First-principles data

- low-cristobalite SiO2(101) carrying 4.9 single silanol (≡Si–OH) sites per nm², etch step (*O)3Si(CF3) + HF(g) + H2O(g) → (*O)2SiF(CF3) + *OH + H2O(g) (HF breaking the Si-O back bond, with H2O as the proton's relay), computational cell spanning 1.63 nm² in the surface plane: HSE06-D3(BJ)//r2SCAN+rVV10 with a CCSD(T) cluster correction (remark: not checked against measurements) total adsorption energy of the two co-adsorbed reactants (negative for exothermic adsorption) -1.19 eV, overall reaction energy (isolated reactants to isolated products) 1.00 eV
- H/Si(110) at a coverage of one H on every top-layer Si atom, etch step (*Si)(*SiH)2SiH + HF(g) + NH3(g) → (*Si)(*SiH)2SiF + H2(g) + NH3(g) (HF replacing H, with NH3 as the proton's relay), computational cell spanning 1.25 nm² in the surface plane: HSE06-D3(BJ)//r2SCAN+rVV10 with a CCSD(T) cluster correction (remark: not checked against measurements) total adsorption energy of the two co-adsorbed reactants (negative for exothermic adsorption) -0.74 eV, overall reaction energy (isolated reactants to isolated products) -0.91 eV, energy of the adsorbed products relative to the separated reactants -1.13 eV, energy required to desorb both gaseous products 0.22 eV
- β-Si3N4(0001) with 6.0 × 10¹⁴ NH2/cm² and 6.0 × 10¹⁴ NH/cm², etch step (*N)2(*NH)Ti(NH2) + HF(g) + H2O(g) → (*N)2(*NH)TiF + H2O(g) + NH3(g) (HF replacing NH2, with H2O as the proton's relay; Ti in place of the reacting Si atom), computational cell spanning 1.50 nm² in the surface plane: RPBE//r2SCAN+rVV10 (remark: not checked against measurements) total adsorption energy of the two co-adsorbed reactants (negative for exothermic adsorption) -0.73 eV, overall reaction energy (isolated reactants to isolated products) -1.47 eV, energy of the adsorbed products relative to the separated reactants -1.68 eV, energy required to desorb both gaseous products 0.20 eV